formula  symmetry  system  functional  remark  result
amorphous indium gallium zinc oxide with an atomic ratio of In:Ga:Zn = 2:3:1  -  O atom (bonded to 2 In, 1 Ga and 1 Zn; 3.59 Å from the defect) (the higher in coupling of 2 such) at an O vacancy holding two H (charge +2; as one H on metal and a hydroxyl; the missing O was bonded to 1 In and 2 Ga; nearest metals Ga at 1.9 Å, In at 2.1 Å, Ga at 2.5 Å, In at 3.1 Å and Ga at 3.5 Å)  LAK on r2SCAN geometries  such values missed their lab check; a learned potential made the glass; the sign means little, as η is near 1  quadrupole coupling C_Q of ¹⁷O -2.56 MHz
polar orthorhombic HfO₂  Pca2₁  zirconium at the hafnium position adjacent to fluorine at the oxygen position, most stable geometry for each charge state  r2SCAN  the supercell may bias an open shell's anisotropy; not checked against measurements  slope of the formation energy with tensile biaxial strain in the (001) plane (charge 0) -45 meV/%; slope of the formation energy with tensile strain under uniaxial stress along [100] (charge 0) 3 meV/%
amorphous indium gallium zinc oxide with an atomic ratio of In:Ga:Zn = 10:1:1  -  Ga atom (with a share of the trapped electrons; neighbours O at 1.84, 1.88 and 1.91 Å; nearest metal In at 2.86 Å; 1.61 Å from the defect) at an O vacancy with one H 2.7 Å away (charge -1; as H on metal; the missing O was bonded to 3 In; the metals nearest to the vacant site are Ga at 1.6 Å, In at 2.1 Å, In at 2.1 Å, In at 2.2 Å and In at 3.9 Å)  r2SCAN ΔSCF  not checked against measurements; a learned potential made the glass; it may ionize in a larger cell; metals trap two of the electrons, and in HSE06 such forms are almost never as stable as charge +1; without the cell's charged background, about 0.2 eV higher per unit of positive charge  core-level Ga 2p binding-energy shift (relative to its element's mean in the defect-free film) -0.38 eV
(100) facet of LiF  -  ligand transfer F* + HCOOH → HCOO* + HF, which hands HCOO to a top Li atom (originally bonded to 5 F), 1.18 nm² surface cell  r2SCAN+rVV10  not checked against measurements; the ligand ends on another atom  reaction energy (from the separated reactants to the separated products) 0.59 eV
monoclinic Ga₂O₃  -  lithium at the gallium position adjacent to lithium at the gallium position, charge 0, on the Ga site with 4 O at 1.84 to 1.87 Å, atom: O with 1 Li at 1.85 Å and 2 Ga at 1.87 Å, 1.8 Å from the defect  r2SCAN  -  Bader charge of O (ground state) -1.34 e; change in the Bader charge of O (from the perfect crystal) -0.04 e
MgO  Fm-3m  Rh on Mg's site, net spin 1 μB at charge 0 and 2 μB at charge -1  DD-r2SCAN  -  mass-weighted displacement ΔQ between the charge states (0/-1) 1.61 amu^½ Å; largest displacement of an atom between the charge states (0/-1) 0.16 Å
gaseous Zn(OH)(acac)  -  name: (acetylacetonato)(hydroxo)zinc  G0W0@ωB97X-D3(BJ)//ωB97X-D3(BJ)  -  binding energy of occupied level 1 (counted from the highest, with levels of like energy grouped) 9.2 eV
β-Si3N4(0001) with 6.0 NH2 and 6.0 NH per nm²  -  etch step (*N)2(*NH)Si(SH) + HF(g) + H2O(g) → (*N)2SiF(SH) + *NH2 + H2O(g) (HF breaking the Si-N back bond (to *NH), with H2O as the proton's relay), 1.50 nm² cell  HSE06-D3(BJ)//r2SCAN+rVV10 with a ωB97M-V cluster correction  not checked against measurements; a proton is already shared or passed in the adsorbed state  co-adsorption energy of both molecules before reaction (negative if bound) -1.14 eV
RuAl  Pm3̄m  iridium diffusion by exchange with a vacancy, occupying the Ru lattice site, associated with a missing Ru atom  r2SCAN  -  Bader charge of Ir (at the transition state) -2.06 e; magnetic moment of Ir (at the transition state) 0 μB; relaxation volume (at the transition state) 2.6 Å³; shortest Ir-Al distance (at the transition state) 2.39 Å
CCHC on O/Ir(111) at an O precoverage of 5.8 atoms/nm²  -  surface cell area 1.03 nm²  rev-vdW-DF2  -  net Bader charge on the adsorbate -0.60 e; work function change on adsorption -0.42 eV; highest harmonic wavenumber of the adsorbate 3076 cm-1
α-cristobalite SiO2(101) with 4.9 single silanols per nm²  -  band of the symmetric C-H stretch of CH3 bonded to Al (2 modes per cell) at the reacting site after the step Hf-O-H* + AlMe3 → Hf-O-AlMe2* + CH4 (earlier: HfCl4 binds at O-H and loses Cl as HCl, then H2O replaces the grafted group's Cl with OH, releasing HCl (three times)), 1.6 nm² cell  rev-vdW-DF2  not checked against measurements; the product may have lower forms  infrared intensity (per cell, field normal to the surface) 13 km/mol
substitutional nitrogen impurity (N_O) in amorphous In-Ga-Zn-O of composition In:Ga:Zn = 4:1:1  -  -  HSE06 (relaxed in HSE06)  a learned potential made the glass; not checked against measurements, and a related check on crystals missed  standard deviation over sites of the transition level (+1/-1) 0.24 eV; standard deviation over sites of the transition level above valence band (+1/-1) 0.26 eV
unsupported 6-cation-layer HfO₂ (1̄11) slab cleaved from the monoclinic P21/c phase  -  clean surfaces, 1 substitutional Zr for Hf in a 44 Å² lateral cell, dopants at the film centre  r2SCAN+rVV10  not checked against measurements  mean change on doping in the bond vectors of cation layer 1 (counted from the surface, mean of both faces) 0.00 Å; mean change on doping in the bond vectors of cation layer 2 (counted from the surface, mean of both faces) 0.00 Å; mean change on doping in the bond vectors of cation layer 3 (counted from the surface, mean of both faces) 0.01 Å
gallium zinc oxide (amorphous, 5 Ga per 1 Zn)  -  Zn atom (bonded to 4 O; 3.26 Å from the defect) at an O vacancy (charge 0; the missing O was bonded to 3 Ga; nearest metals Ga at 1.5 Å, Ga at 1.5 Å, Ga at 2.0 Å, Ga at 3.2 Å and Zn at 3.3 Å)  r2SCAN  not checked against measurements; a learned potential made the glass; with the core hole its sign may differ  initial-state Zn 1s binding-energy shift (relative to its element's mean in the defect-free film) -0.20 eV; initial-state Zn 1s binding-energy shift (relative to the same atom without the defect) -0.34 eV
bare Cu2O(111)  -  etch step CH2F2(g) → CH2F (on 1 Cu) + F (on 1 Cu), with the surface's Cu-Cu and Cu-Cu formed (CH2F2 breaking its C-F bond), 1.24 nm² cell  HSE06-D3(BJ)//r2SCAN+rVV10  not checked against measurements; a higher saddle may lie on the way; the saddle covers only a later part of the step; the saddle covers only part of the step; the surface is metastable, as it has a lower form  reverse barrier 0.64 eV
monoclinic ZrO₂  -  titanium at the zirconium position adjacent to silicon at the zirconium position, charge +1, spin 1/2, about C1 symmetry, nucleus: Zr with 7 O at 2.02 to 2.46 Å, 2.12 Å from the atom with the most spin  PBEsol on HSE06 geometries  a lower, rearranged state exists  quadrupole coupling eQVzz/h of ⁹¹Zr 37.8 MHz; net spin on the atom (in its Voronoi cell) -0.011 electrons
the reaction SiH2I2* → SiH2I* + I* on Si-terminated MnP-type RhSi(011) (axes b < a < c) precovered with 10.1 F per nm²  -  1.58 nm² cell  r2SCAN+rVV10//rev-vdW-DF2  the same calculation in rev-vdW-DF2 missed its lab check on clean surfaces' barriers; the layer has a lower arrangement that the search missed; the barrier may be too high, as the path starts above the reactants' lowest state; the surface itself rearranges; counts from the reactant's rearranged layer; the top may be too high, as its layer is in a higher form than the reactant's; may include a further rebuilding of the surface; the clean surface's value is doubtful  energy of the transition state less that on the clean surface, both relative to the gas 2.22 eV
loss of one I atom from adsorbed AlH₂I to the surface, forming AlH₂* and I*, on Al-terminated Ni₂Al₃(101̄1)  -  -  rev-vdW-DF2  this method missed its lab check  activation barrier from the adsorbed reactant 0.20 eV; energy of the transition state relative to the gas-phase reactant -2.32 eV
hydrogen-covered (111) surface of silicon  -  reaction GeH3SiH3(g) + H* → GeH3* + SiH4(g) (exchange with a surface group; the molecule's Ge atom gives one of its own H atoms to the leaving group, and takes the surface's) at a surface Si atom, 1.15 nm² supercell  HSE06-D3(BJ)//r2SCAN+rVV10  not checked against measurements  adsorption energy before reaction (negative if bound) -0.34 eV; reaction energy (from the separated reactants to the separated products) -0.42 eV; reaction energy (from the separated reactants to the adsorbed products, before desorption) -0.65 eV; desorption energy of the gaseous product 0.24 eV
cubic diamond (C)  -  sulfur substitutional adjacent to a sulfur substitutional, charge 0, C2h but nearly D3d symmetry, local vibrational mode: the only one  r2SCAN  -  harmonic wavenumber 1381 cm-1; harmonic wavenumber (³⁴S in place of ³²S at both of the defect's S) 1370 cm-1
indium gallium oxide (amorphous, 1 In per 2 Ga)  -  O atom (bonded to 3 In and 1 Ga; 3.28 Å from the defect) at interstitial H (charge +1; as a hydroxyl; nearest metals Ga at 2.3 Å, In at 2.6 Å, In at 2.6 Å, Ga at 2.7 Å and Ga at 2.7 Å)  LAK on r2SCAN geometries  such values missed their lab check; a learned potential made the glass  quadrupole coupling C_Q of ¹⁷O -2.32 MHz
O vacancy with 2 added H atoms near the amorphous La₂O₃/amorphous HfO₂ interface  -  0.5 Å deep in a-HfO₂, measured from interface 1  r2SCAN  one site in one model; the glass itself may hold the carrier; the same calculation in HSE06 missed its lab check  transition level above valence band of amorphous La2O3 (0/-2) 3.59 eV
aqueous [ReO₂(C₆H₆O₇)(OH)(H₂O)] complex  -  distorted octahedral, singlet, ligand bound by 1 alcohol O and 1 carboxyl O, protonated at carboxyl O ×2; ligand, in any protonation state: citrate  ωB97M-V/SMD//B3LYP-D4 with no outer waters  -  Wiberg bond order from Re to the ligand's alcohol O 0.75; Wiberg bond order from Re to the ligand's carboxyl O 0.40; lowest Wiberg bond order from Re to oxo 1.64; highest Wiberg bond order from Re to oxo 1.70; Wiberg bond order from Re to hydroxide 0.81; Wiberg bond order from Re to water 0.22
ZnInGaO₄  R3m  barium at the indium position, ordered structure, -1 charge state  PBEsol  its small supercell probably lowers the symmetry  distance from Ba to O (the 3 nearest O) 2.47 Å; stretching force constant between Ba and O (the 3 nearest O) 4.7 eV/Å²; distance from Ba to O (the 4th nearest O) 2.58 Å; stretching force constant between Ba and O (the 4th nearest O) 2.7 eV/Å²; distance from Ba to O (the 5th to 6th nearest O) 2.59 Å; stretching force constant between Ba and O (the 5th to 6th nearest O) 2.5 eV/Å²